First-principles data

## Heusler InPd2Zr(110) slab, t_film = 9.2 Å
MS-PBEl results
remark: doubtful: it includes the strain energy of another functional's geometry
surface energy per unit area: 1.4 J/m²

## Pt2GeSi2 in P-1, neutral Si vacancy (4-fold site), simulation box of 30 atoms
HSEsol results
density of electronic states g(E) within roughly 0.4 eV on either side of the Fermi level: 0.263 states/eV per atom

## mercury selenide HgSe in Pmn21, (110)-oriented surface, t_film = 7.8 Å
DFT-LDA results
conduction band minimum below the vacuum level: 4.9 eV

## TaNbO4F2 in Imm2
r2SCAN meta-GGA results
average volume per atom: 15 A^3/atom